Computed values

| Compound | Symmetry | Method | Result |
|---|---|---|---|
| Gd₃InS₆ (gadolinium indium sulfide) | Pnnm, no. 58 | r²SCAN | largest spin moment within a sphere 6.99 μB; best other order less best altermagnet -0.5 meV per magnetic atom |
| LaVOSe2 | C2/m | r²SCAN | largest spin moment within a sphere 1.86 μB |
| CuC₄N₂H₄Cl₂ | C2/m, no. 12 | r²SCAN+rVV10 | largest spin moment within a sphere 0.60 μB |
| Ta-Mn-In compound Ta₃Mn₈In | P3m1, no. 156 | r²SCAN | largest spin moment within a sphere 3.02 μB |
| Sc-Fe-Cu compound Sc₆FeCu₅ | Immm, no. 71 | r²SCAN | largest spin moment within a sphere 1.62 μB |
| K₂InPuO₆ (potassium indium plutonium oxide) | Fm-3m, no. 225 | r²SCAN+U | largest spin moment within a sphere 1.25 μB |
| CsAgMnSe₂ (cesium silver manganese selenide) | I-4m2, no. 119 | r²SCAN+rVV10 | largest spin moment within a sphere 4.29 μB |
| UNiAs₂ (uranium nickel arsenide) | P4/nmm, no. 129 | r²SCAN | largest spin moment within a sphere 2.18 μB |
| Hf-Nb-Mn-Al compound Hf₂NbMn₈Al | P3m1, no. 156 | r²SCAN | largest spin moment within a sphere 3.03 μB |
| CaLa₂FeO₆ (calcium lanthanum iron oxide) | P-1, no. 2 | r²SCAN+U | largest spin moment within a sphere 1.86 μB |
| Fr₂LiCrCl₆ (francium lithium chromium chloride) | P-3m1, no. 164 | r²SCAN+U+rVV10 | largest spin moment within a sphere 2.74 μB |
| La₃CoSi₃ (lanthanum cobalt silicide) | P-1, no. 2 | r²SCAN | largest spin moment within a sphere 1.08 μB |
| Sr2RhIrO8 | P-1 | r²SCAN | largest spin moment within a sphere 0.82 μB |
| Sr(VO)₂(AsO₄)₂ | P2₁2₁2₁, no. 19 | r²SCAN+U | largest spin moment within a sphere 0.76 μB; mean spin splitting in the top 1 eV of filled states 0.000 eV; mean spin splitting in the bottom 1 eV of empty states 0.00 eV; best other order less best altermagnet 0.4 meV per magnetic atom |
| CrSn(SO₄)₂ | C2/m, no. 12 | r²SCAN+U | largest spin moment within a sphere 3.23 μB |
| TlFeBr₃ (thallium iron bromide) | Pnma, no. 62 | r²SCAN+U+rVV10 | largest spin moment within a sphere 3.61 μB; mean spin splitting in the top 1 eV of filled states 0.006 eV; mean spin splitting in the bottom 1 eV of empty states 0.002 eV; best other order less best altermagnet 0.2 meV per magnetic atom |
| Mn₂VF₆ (manganese vanadium fluoride) | P4₂/mnm, no. 136 | r²SCAN+U | largest spin moment within a sphere 4.26 μB; mean spin splitting in the top 1 eV of filled states 0.009 eV; mean spin splitting in the bottom 1 eV of empty states 0.008 eV; best other order less best altermagnet 2.1 meV per magnetic atom |
| NbS₂ (niobium sulfide) | P6₃/mmc, no. 194 | r²SCAN+rVV10 | largest spin moment within a sphere 0.37 μB |
| Ti₃PdPt₂ZnIn₂ | Amm2, no. 38 | r²SCAN | largest spin moment within a sphere 0.53 μB |
| Mn5Rh6Zn | Immm | r²SCAN | largest spin moment within a sphere 3.85 μB |
| K₂NiMo₂O₈ (potassium nickel molybdenum oxide) | Cmce, no. 64 | r²SCAN+U | largest spin moment within a sphere 1.69 μB; best other order less best altermagnet -3.7 meV per magnetic atom |
| Sr2Ag2NpS5 | C2/m | r²SCAN | largest spin moment within a sphere 2.98 μB |
| K₃Np₂O₇ (potassium neptunium oxide) | P-1, no. 2 | r²SCAN+U | largest spin moment within a sphere 1.66 μB |
| LiTlMnBr4 | I-4 | r²SCAN+U+rVV10 | largest spin moment within a sphere 4.47 μB |
| Ta-Fe-Co-Ga compound TaFeCoGa | F-43m, no. 216 | r²SCAN | largest spin moment within a sphere 1.56 μB |
| Ba2V2O5 | P4/mmm | r²SCAN+U | largest spin moment within a sphere 1.42 μB |
| V2S3 | P21/m | r²SCAN | largest spin moment within a sphere 1.62 μB |
| CsTcHBr₆ | P-1, no. 2 | r²SCAN+rVV10 | largest spin moment within a sphere 2.10 μB |
| Sr₄Y₂Cu₄Fe₂O₁₅ | Fmmm, no. 69 | r²SCAN+U | largest spin moment within a sphere 3.14 μB; best other order less best altermagnet -6.2 meV per magnetic atom |
| SrCrSn(PO₄)₃ | R-3, no. 148 | r²SCAN+U | largest spin moment within a sphere 2.44 μB |
| TaFeGe (tantalum iron germanide) | P4/nmm, no. 129 | r²SCAN | largest spin moment within a sphere 2.73 μB |
| YMnInBr₆ (yttrium manganese indium bromide) | P-31c, no. 163 | r²SCAN+U+rVV10 | largest spin moment within a sphere 4.56 μB |